compound, system, functional, remark, result
bare W(110) slab, "benzotriazole adsorbed, 1.13 nm² of surface per supercell", r2SCAN+rVV10, -, minimum interatomic distance between C of the adsorbed molecule and W of the substrate surface 2.20 Å; minimum interatomic distance between N of the adsorbed molecule and W of the substrate surface 2.17 Å; (d_ads − d_gas)/d_gas for the molecule's most stretched N-N bond 13 %; q_Bader of the adsorbed molecule -1.95 e
gas-phase reaction PH3 + HF → PH2F + H2, -, transition-state theory on r2SCAN-D4//PBE0-D3(BJ), not checked against measurements; the barrier from the reactants' complex may be much higher, log10 of the pseudo-first-order rate constant in s⁻¹ at 100 Pa of co-reactant and 200 °C -22.5; log10 of the pseudo-first-order rate constant in s⁻¹ at 100 Pa of co-reactant and 300 °C -17.8; log10 of the pseudo-first-order rate constant in s⁻¹ at 100 Pa of co-reactant and 400 °C -14.5
3L-MoS₂ with AbA/CaC/AbA stacking order, "stacking read from the bottom up, capitals denote anions, doped in a symmetric double-gate geometry, carrier temperature 300 K, ions clamped, steps taken as upper minus lower vacuum after extrapolating each to halfway between the outermost atomic planes", r2SCAN+rVV10, this method missed its lab check, Δφ (3×10¹³ electrons/cm²) 0.0 mV
amorphous indium gallium zinc oxide with an atomic ratio of In:Ga:Zn = 1:3:6, "O atom (bonded to 1 In, 1 Ga and 1 Zn; 3.26 Å from the defect) at interstitial H (charge -1; as a hydroxyl; nearest metals Ga at 2.4 Å, Zn at 2.6 Å, In at 2.7 Å, In at 2.7 Å and Zn at 3.0 Å)", r2SCAN meta-GGA, "such values missed their lab check; a learned potential made the glass; metals trap two of the electrons, and in HSE06 such forms are almost never as stable as charge +1", electric quadrupole coupling constant C_Q of the O-17 nucleus 4.82 MHz; asymmetry parameter of the nuclear quadrupole interaction 0.34